amorphous InGaZnO4, 12 non-hydroxyl O atoms (those within 4 Å of the defect) at interstitial H (charge -1; as a hydroxyl; nearest metals Ga at 2.5 Å, In at 2.7 Å, In at 2.9 Å, In at 2.9 Å and Zn at 3.0 Å)
functional: r2SCAN meta-GGA
remark: not checked against measurements; a learned potential made the glass; it may ionize in a larger cell; metals trap two of the electrons, and in HSE06 such forms are almost never as stable as charge +1; includes a lasting rearrangement of the glass; without the cell's charged background, about 0.2 eV higher per unit of positive charge
mean initial-state O 1s binding-energy shift (relative to the same atoms without the defect): 0.09 eV